DFT results

DFT (r2SCAN) gives Zn2AsP (space group Pca21) a modulus of rigidity (G) of 49 GPa and a modulus of elasticity in tension of 123 GPa.
DFT (r2SCAN) predicts that LiSn4 (space group P-6m2) has a modulus of rigidity (G) of 16 GPa and a modulus of elasticity in tension of 43 GPa.
r²SCAN+rVV10 predicts that AgPb3 (space group P4/mmm) has a modulus of rigidity (G) of 13 GPa and a modulus of elasticity in tension of 35 GPa.
DFT (r2SCAN) predicts that O$_6$Se$_2$Si (space group P$\bar{3}$) has a modulus of rigidity (G) of 22 GPa and a modulus of elasticity in tension of 52 GPa.
r²SCAN+U predicts that Ga$_2$O$_{13}$V$_4$ (space group C2/m) has a modulus of rigidity (G) of 60 GPa and a modulus of elasticity in tension of 157 GPa.
DFT (r2SCAN) gives As$_4$Ga$_2$HgSi (space group I$\bar{4}$2m) a modulus of rigidity (G) of 42 GPa and a modulus of elasticity in tension of 104 GPa.
r²SCAN+U predicts that Cu$_4$KO$_4$Tl$_3$ (space group Cm) has a modulus of rigidity (G) of 11 GPa and a modulus of elasticity in tension of 30 GPa.
r²SCAN+rVV10 gives monoclinic Cs₃AlBi₂ (space group No. 14) a modulus of rigidity (G) of 4 GPa and a modulus of elasticity in tension of 10 GPa.
DFT-PBEsol gives KNa$_8$O$_3$S$_9$V$_3$ (space group P2$_1$) a modulus of rigidity (G) of 11 GPa and a modulus of elasticity in tension of 30 GPa.
r²SCAN+D4 predicts that AgLiSe (space group R$\bar{3}$m) has a modulus of rigidity (G) of 15 GPa and a modulus of elasticity in tension of 42 GPa.
DFT (r2SCAN) predicts that ordered AuCd$_{0.75}$Zn$_{0.25}$ (space group Cmmm) has a modulus of rigidity (G) of 23 GPa and a modulus of elasticity in tension of 66 GPa.
r²SCAN+rVV10 gives Al$_3$In$_2$LiS$_8$ (space group R3m) a modulus of rigidity (G) of 34 GPa and a modulus of elasticity in tension of 88 GPa.